First-principles data

## CdTe, Ge(Cd) defect, 1/16 substitution
vdW-DF-C09 results
remark: doubtful: it includes the strain energy of another functional's geometry
substitution energy E_sub: 1.08 eV

## Sc2O2ClBr, Se(Br) defect in a sheet, 1/4 substitution
HSE06 results
substitution energy E_sub: 2.42 eV

## BaLaNi2As2 [P-3m1], Sn(As) defect, 1/8 substitution
r²SCAN+rVV10 results
substitution energy E_sub: 1.79 eV

## ordered In0.6Al0.4As [I-4m2], Si(In) defect (site 2 of 2), 1/9 substitution
PBEsol+D3 results
remark: doubtful: it includes the strain energy of another functional's geometry
substitution energy E_sub: 1.13 eV

## CrPd3Au2 [P2/m], Fe(Cr) defect, 1/4 substitution
optPBE-vdW results
remark: doubtful: it includes the strain energy of another functional's geometry
substitution energy E_sub: 0.22 eV

## NiAs-type AlAs [P6_3/mmc], Hf(Al) defect, 1/18 substitution
LDA results
remark: doubtful: it includes the strain energy of another functional's geometry
substitution energy E_sub: -1.14 eV

## K2NaSbCl6 [R3], Cs substituting for K (site 2 of 2), 1 in 8
SevenNet-0 (machine-learned potential) results
substitution energy E_sub: -0.15 eV

## A15 Cr3Ge, Pb(Cr) defect, 1/24 substitution
LDA results
remark: doubtful: it includes the strain energy of another functional's geometry
substitution energy E_sub: 5.23 eV

## MgGa2Se2Te2 [C2], Li(Mg) defect, 1/5 substitution
r²SCAN results
substitution energy E_sub: 1.02 eV

## MnAl5 [P2_1/m], Pb(Al) defect (site 4 of 4), 1/30 substitution
HSE06 results
substitution energy E_sub: 1.23 eV

## h-YInO3, Ge(O) defect (site 3 of 4), 1/18 substitution
rMS-RPBEl results
remark: doubtful: it includes the strain energy of another functional's geometry
substitution energy E_sub: 7.97 eV

## RuCu3Al8 [Pm-3m], Cd(Al) defect, 1/32 substitution
PBEsol results
substitution energy E_sub: 0.95 eV

## Ta4CuGa [P4/mcc], W(Ta) defect, 1/16 substitution
r²SCAN+SOC results
remark: doubtful: it includes the strain energy of another functional's geometry
substitution energy E_sub: 0.62 eV

## AgBiSnS4 [Imma], Ga substituting for Sn, 1 in 4
r²SCAN results
substitution energy E_sub: 0.34 eV

## Zr6CoIn2 [P-62m], Ta(Zr) defect (13-fold site), 1/18 substitution
optB88-vdW results
remark: doubtful: it includes the strain energy of another functional's geometry
substitution energy E_sub: 0.90 eV

## CaCoSi [P4/nmm], Mn substituting for Co, 1 in 8
HSE06 results
substitution energy E_sub: 2.04 eV

## rock-salt NbC [Fm-3m], P substituting for C, 1 in 27
PBEsol results
remark: doubtful
substitution energy E_sub: 1.28 eV

## ZrTiGe2O8 [P2], Al substituting for Ge (site 1 of 2), 1 in 4
r²SCAN+D3(BJ)-ATM results
substitution energy E_sub: -1.59 eV

## Y2HfPt3Si4 [P-4m2], Au substituting for Pt (8-fold site), 1 in 9
r²SCAN results
substitution energy E_sub: 1.19 eV

## NiAs-type AlP [P63/mmc], Ge substituting for Al, 1 in 36
r²SCAN+D3(BJ) results
substitution energy E_sub: 1.59 eV

## Ag2ZnSnS4 [I-42m], O(S) defect, 1/16 substitution
PBEsol results
substitution energy E_sub: -0.60 eV

## ordered Hf0.75Ti0.25N [C2/m], C(N) defect (site 1 of 5), 1/24 substitution
MACE-MPA-0 (machine-learned potential) results
substitution energy E_sub: 1.31 eV

## Sc3SnO [C2/m], Mn(Sn) defect, 1/6 substitution
PBEsol results
substitution energy E_sub: 1.31 eV

## WCr4Al [F-43m], Co(Cr) defect, 1/16 substitution
LDA results
remark: doubtful: it includes the strain energy of another functional's geometry
substitution energy E_sub: 0.18 eV

## BeZnSi2P4 [I-4], Cd substituting for Zn, 1 in 5
PBEsol results
substitution energy E_sub: 0.74 eV

## L12 TaRh3, Nb(Rh) defect, 1/24 substitution
r²SCAN results
substitution energy E_sub: 0.97 eV

## YB4 [P4/mbm], Sr(Y) defect, 1/8 substitution
HSE06 results
substitution energy E_sub: 1.77 eV

## Li2AgInCl6 [R3], Hg(In) defect, 1/4 substitution
MACE-MPA-0 (machine-learned potential) results
substitution energy E_sub: 2.32 eV

## ordered In0.5Ga0.5N [R3m], C(N) defect (next to 1 Ga and 3 In), 1/14 substitution
MACE-MPA-0 (machine-learned potential) results
substitution energy E_sub: 2.13 eV

## stannite Cu2CdGeTe4, Pb(Cd) defect, 1/5 substitution
PET-OMat-S (machine-learned potential) results
substitution energy E_sub: 0.71 eV

## high-temperature BaSiO3, S(O) defect (site 2 of 3), 1/24 substitution
MACE-MPA-0+D3(BJ) (machine-learned potential) results
substitution energy E_sub: 3.01 eV

## ordered Cd0.25Zn0.75Se [Amm2], Te(Se) defect (next to 2 Cd and 2 Zn), 1/16 substitution
r²SCAN results
substitution energy E_sub: 0.83 eV